Computed values

compound & symmetry & case & functional & remark & result \\
\hline
β-Si3N4 (0001) facet functionalized with NH2 at 6.0/nm² and NH at 6.0/nm² & - & C atom (in C5H4F3O2, which has no bond to the surface; bonded to O and 2 C; one of 2 alike) of reacted trifluoroacetylacetone (enol) (split into C5H4F3O2 (with no bond to the surface) and H (on N)), coverage 0.67 per nm² & r2SCAN+rVV10 & other products may be lower & bond length C-O 1.25 Å; shortest bond length C-C 1.42 Å; longest bond length C-C 1.51 Å; height above the adsorbate-free surface's top heavy atom 3.0 Å \\
initially clean asymmetric-dimer Ge(100)-p(2×2) with HCl added to a coverage of 1.6 × 10¹⁴ cm⁻² & - & recoil ejection of H from the surface, kick along the outward normal to the H atom, which has 1 H-Ge bond to the surface and lies 0.51 Å below the highest atom, 1.28 nm² cell at 0 K & r2SCAN molecular dynamics & this method missed its lab check on differences between elements' cohesive energies & threshold recoil energy 3.21 eV; ratio of the threshold recoil energy to the frozen-atom removal energy 1.02 \\
protolytic elimination of HF from SiF3OCH3 + CH3OH to form SiF2(OCH3)2 in the gas phase & - & - & ωB97M-V//ωB97X-D3(BJ) & - & reaction enthalpy at 298 K 29.7 kJ/mol; Gibbs energy of reaction at 100 °C and 1 bar 35.4 kJ/mol; Gibbs energy of reaction at 200 °C and 1 bar 37.4 kJ/mol; Gibbs energy of reaction at 300 °C and 1 bar 39.4 kJ/mol; Gibbs energy of reaction at 400 °C and 1 bar 41.3 kJ/mol \\
BN & F-43m & Mn on B's site, net spin 2 μB at charge +2 and 1 μB at charge +1 & HISS + one-dimensional multiphonon theory with HSE06 coupling & other routes probably dominate; such values missed their lab check badly, and real capture can be far faster & direct multiphonon capture cross-section at 300 K (hole capture at charge +1) 4.1e-22 cm² \\